DFT results

Q: What does HSE06 on r²SCAN geometries give for a Ga atom (bonded to 4 O; 3.77 Å from the defect) at an O vacancy (charge +2; the missing O was bonded to 1 In, 1 Ga and 2 Zn; nearest metals Ga at 2.4 Å, In at 2.5 Å, Zn at 2.5 Å, Zn at 2.8 Å and Ga at 3.2 Å) in low-density a-InGaZnO4 model with ρ = 5.53 g·cm⁻³ (remark: such values missed their lab check; a learned potential made the glass)?
A: The quadrupole coupling C_Q of ⁷¹Ga is 22.9 MHz.